Calculated properties

Within DFT-r2SCAN, Ga2Al2P3Sb in R3m (+2.25% shear strain between [0001] and [1-100]) is found to have a strain-induced change in total energy of 1.446 meV/atom and a shearing stress (τ) of 0.924 GPa.
Within MACE-MPA-0 (machine-learned potential), WSe3 in Im-3, #204 is found to have a lowest q = 0 optical phonon frequency ν_opt (minus sign if imaginary) of 48.62 cm^-1.
Within DFT-PBEsol, Ta2WMoP4 in Pmm2, #25 (remark: without LO-TO splitting) is found to have a top zone-centre optical mode of 427 cm^-1.
Au2HPS4 in P1 was studied in SOGGA11-X, where its calculated band gap equals 4.88 eV.
Within DFT-PBEsol, V2Pd in P4/nmm (at 6 GPa) is found to have a lowest q = 0 optical phonon frequency ν_opt (minus sign if imaginary) of 95.45 cm^-1.
CaPtGa in P63/mmc was studied in SevenNet-l3i5 (machine-learned potential), where its bulk modulus B equals 60 GPa.
MgS2O6 in R3, #146 was studied in rVV10 (remark: without LO-TO splitting), where its top zone-centre optical mode equals 1143 cm^-1.
Within DFT-PBEsol, InB3P2Sb2 in C2, #5 is found to have a Debye temperature (elastic) of 452.9 K.
Within SG4, AuIn in P4/nmm, #129 is found to have an average DOS within approximately ±0.4 eV of the Fermi level of 0.289 states/eV per atom.
Within DFT-HSE06, BaPtBiO6 in P312, #149 ([11-20] axis strained uniaxially by +0.5%) (remark: doubtful: the cells may differ in a second way, such as a distortion that only some of them made, so their differences needn't come from the stated change) is found to have an average volume per atom of 16.3 Å³/atom.
Within DFT-r2SCAN, SrCu2SiSe2Te2 in C2, #5 (using the BaCu2SiSe2Te2 cell parameters) (remark: without LO-TO splitting) is found to have a top zone-centre optical mode of 392 cm^-1.
NaLaTe2 in R-3m, #166 was studied in PBEsol+D3(BJ), where its heat of formation equals -1.33 eV per atom.